Y3Zn (P4/mmm) by r2SCAN+SOC → density of states within about 0.4 eV of the Fermi level 1.205 states/eV per atom
Ta5Cu (P2/m) by DFT (PBEsol) → density of states within about 0.4 eV of the Fermi level 0.767 states/eV per atom
BaSrAu4Ag2Zn4 (C2/m) by r2SCAN+D3(BJ) → density of states within about 0.4 eV of the Fermi level 0.342 states/eV per atom, energy of mixing from SrAu2AgZn2 and BaAu2AgZn2 in the P-3m1 structure 4.929 meV/atom
Sc9Hf2Zr (Immm), -2.25% uniaxial strain along [010] by hybrid DFT (HSE06) → density of states within about 0.4 eV of the Fermi level 1.230 states/eV per atom, energy relative to the unstrained cell 1.631 meV/atom, uniaxial stress, positive in tension -0.932 GPa
rhombohedral Al6As3GaN4 (R3m, #160) by hybrid DFT (HSE06) → density of states within about 0.4 eV of the Fermi level 0.082 states/eV per atom
monoclinic Al2AsIn2N3 (Pm, #6) by LAK → density of states within about 0.4 eV of the Fermi level 0.076 states/eV per atom
MnWB4 (Immm) by DFT (r2SCAN) → density of states within about 0.4 eV of the Fermi level 0.387 states/eV per atom, spin polarisation near the Fermi level 26.13 %, highest zone-centre vibration of the computed cell 860.0 cm⁻¹, largest spin moment on one atom 3.475 μB
YRu2P2 (Fmmm) by DFT (PBEsol) → density of states within about 0.4 eV of the Fermi level 0.381 states/eV per atom, highest zone-centre vibration of the computed cell 435.6 cm⁻¹
monoclinic Ir7NiTa4 (C2/m, #12), biaxial ε_∥ = -1%, (001) plane by DFT (PBEsol) → density of states within about 0.4 eV of the Fermi level 0.572 states/eV per atom, energy relative to the unstrained cell 4.735 meV/atom, mean in-plane stress, positive in tension -5.293 GPa
tetragonal SiTiY (P4/nmm, #129) by hybrid DFT (HSE06) → density of states within about 0.4 eV of the Fermi level 0.691 states/eV per atom, highest zone-centre vibration of the computed cell 313.4 cm⁻¹
trigonal C6MoSi4Ta (P3m1, #156) by rev-vdW-DF2 → density of states within about 0.4 eV of the Fermi level 0.325 states/eV per atom
cubic GaLa3O (Pm-3m, #221) by DFT (LDA) → density of states within about 0.4 eV of the Fermi level 0.582 states/eV per atom
AgSO4 (P-1), +1.5% biaxial strain in the (010) plane by DFT (PBEsol) → density of states within about 0.4 eV of the Fermi level 0.312 states/eV per atom, energy relative to the unstrained cell 0.631 meV/atom, mean in-plane stress, positive in tension 0.477 GPa
Sr4Ir4CdInSi2 (I4mm) by hybrid DFT (HSE06) → density of states within about 0.4 eV of the Fermi level 0.327 states/eV per atom
orthorhombic AgCu5Pt4 (Pmmm, #47) by revTPSS → density of states within about 0.4 eV of the Fermi level 0.812 states/eV per atom
rhombohedral Rh3V (R-3m, #166) by optPBE-vdW → density of states within about 0.4 eV of the Fermi level 0.837 states/eV per atom
orthorhombic Ge3Nb4SiTa4 (Amm2, #38) by DFT (r2SCAN) (remark: doubtful) → density of states within about 0.4 eV of the Fermi level 0.505 states/eV per atom
hexagonal Mo3Ta4 (P6/mmm, #191) by HSE12 → density of states within about 0.4 eV of the Fermi level 0.558 states/eV per atom
PtCu5 (P2/m) by DFT (r2SCAN) → density of states within about 0.4 eV of the Fermi level 0.310 states/eV per atom, highest zone-centre vibration of the computed cell 252.8 cm⁻¹
orthorhombic Ni2PdPtV2 (Pmm2, #25) by DFT (r2SCAN) → density of states within about 0.4 eV of the Fermi level 0.797 states/eV per atom, highest zone-centre vibration of the computed cell 272.1 cm⁻¹, energy of mixing from V2Pt3Pd and V2Ni3Pd in the Pmm2 structure -11.84 meV/atom
IrRh5Si4 (C2/m) by DFT (r2SCAN) → density of states within about 0.4 eV of the Fermi level 0.236 states/eV per atom, highest zone-centre vibration of the computed cell 439.9 cm⁻¹, energy of mixing from Ir3Si2 and Rh3Si2 in the P-3m1 structure 5.526 meV/atom
cubic Ga4SrY (F-43m, #216) by DFT (LDA) → density of states within about 0.4 eV of the Fermi level 0.478 states/eV per atom
Ca2Zn2SiGe (C2/m) by optB88-vdW → density of states within about 0.4 eV of the Fermi level 0.269 states/eV per atom
tetragonal Cu2V3 (I4/mmm, #139) by N12 → density of states within about 0.4 eV of the Fermi level 0.813 states/eV per atom
WPt (P-1) by DFT (LDA) → density of states within about 0.4 eV of the Fermi level 0.571 states/eV per atom, Drude plasma energy (mean over directions) 5.843 eV, resistivity times mean free path, ρλ (mean over directions) 9.100 10⁻¹⁶ Ω m²
hexagonal AsFe3Ni3Sb2 (P-6, #174) by DFT (LDA) (remark: not the ground state) → density of states within about 0.4 eV of the Fermi level 0.867 states/eV per atom, spin polarisation near the Fermi level -43.82 %, largest spin moment on one atom 2.689 μB
tetragonal AgAuC2Ir2Y4 (I4/mmm, #139) by rMS-RPBEl → density of states within about 0.4 eV of the Fermi level 0.335 states/eV per atom
tetragonal EuZn (P4/mmm, #123) by DFT (r2SCAN) → density of states within about 0.4 eV of the Fermi level 2.046 states/eV per atom, largest spin moment on one atom 6.898 μB
paramontroseite O2V, biaxial ε_∥ = -2%, (001) plane by optPBE-vdW → density of states within about 0.4 eV of the Fermi level 0.493 states/eV per atom, spin polarisation near the Fermi level 89.02 %, largest spin moment on one atom 1.023 μB, energy relative to the unstrained cell 5.892 meV/atom, mean in-plane stress, positive in tension -4.289 GPa
trigonal FeHf3Mn2Sb6 (P-31m, #162) by AM05 → density of states within about 0.4 eV of the Fermi level 0.717 states/eV per atom, spin polarisation near the Fermi level -19.91 %, largest spin moment on one atom 3.541 μB
tetragonal CoFeMn6Ni4 (I4/mmm, #139) by DFT (PBEsol) → density of states within about 0.4 eV of the Fermi level 0.931 states/eV per atom, spin polarisation near the Fermi level 8.54 %, shear modulus (Hill average) 80.58 GPa, Young's modulus (Hill average) 211.4 GPa, highest zone-centre vibration of the computed cell 300.7 cm⁻¹, largest spin moment on one atom 3.402 μB
trigonal Cu3Mg3S4Te2 (P3m1, #156), under 1 GPa pressure by DFT (r2SCAN) → density of states within about 0.4 eV of the Fermi level 0.562 states/eV per atom